{"compound": "α-cristobalite SiO2(101) with 4.9 single silanols per nm²", "system": "band of the bend of OH bonded to Si (the higher in wavenumber of 2 such; one mode per cell) at the reacting site before the step Hf-O-H* + AlMe3 → Hf-O-AlMe2* + CH4 (earlier: HfCl4 binds at O-H and loses Cl as HCl, then H2O replaces the grafted group's Cl with OH, releasing HCl (three times)), 1.6 nm² cell", "method": "r2SCAN+rVV10", "remark": "not checked against measurements", "infrared intensity per cell for polarization perpendicular to the surface [km/mol]": 42}